crystal; symmetry; functional; remark; energy of formation [eV/atom]
Fr₂RbH₃; I4/mmm; revTPSS; -; -0.17
MgBeSi₂As₄; I4̄; LDA; -; -0.21
Ba2ScBiO6; R-3; mBEEF; -; -2.69
Mn₂Fe₂PdPt; P2/m; HSE06; not the ground state; -0.21